{"formula": "orthorhombic O9ReW2", "sg": "Cmmm, No. 65", "xc": "GGA-PBE", "remark": "doubtful", "E_f [eV per atom]": -1.95}
{"formula": "alumotantite (aluminium tantalate)", "xc": "MACE-MPA-0+D3(BJ) (machine-learned potential)", "E_f [eV per atom]": -3.15}
{"formula": "hexagonal tantalum diselenide", "sg": "P63/mmc, No. 194", "xc": "PBE+D3(BJ)", "E_f [eV per atom]": -0.81}
{"formula": "orthorhombic Ge3La2MgSi3", "sg": "Amm2, No. 38", "xc": "revPBE", "E_f [eV per atom]": -0.26}
{"formula": "tetragonal O6RuSnSr2", "sg": "I4/m, No. 87", "xc": "vdW-DF-C09", "remark": "not the ground state; doubtful: it includes the strain energy of another functional's geometry", "E_f [eV per atom]": -2.26}
{"formula": "orthorhombic NbTe8W3", "sg": "Pmm2, No. 25", "xc": "r2SCAN+rVV10", "E_f [eV per atom]": -0.19}
{"formula": "Mg2Sn2S3Se", "sg": "Cm", "xc": "GGA-PBEsol", "E_f [eV per atom]": -0.88}
{"formula": "InGe2SbTe5", "sg": "P3m1", "xc": "GGA-PBE", "remark": "doubtful: it includes the strain energy of another functional's geometry", "E_f [eV per atom]": -0.14}